Computed values

Within HSE06, a defect pair of an O vacancy and Cl substituting for O in monoclinic ZrO2 (P2_1/c) (charge +2, spin 1/2, on the O site with 3 Zr at a mean 2.09 Å and the O site with 3 Zr at a mean 2.09 Å, about C1 symmetry, nucleus: Zr with 6 O at 2.03 to 2.28 Å, 3.48 Å from the atom with the most spin) (remark: hardly checked against measurements for such a metal; much of the isotropic part may be the PAW potential's error; the isotropic part is numerically unsure by about 3 MHz; the orbital term is left out, and may be large; the isotropic part lacks core polarization) is found to have a ⁹¹Zr principal hyperfine coupling constant of smallest magnitude of -39.5 MHz, a ⁹¹Zr principal hyperfine coupling constant of intermediate magnitude of -47.1 MHz and a ⁹¹Zr hyperfine interaction tensor eigenvalue of greatest magnitude of -76.1 MHz.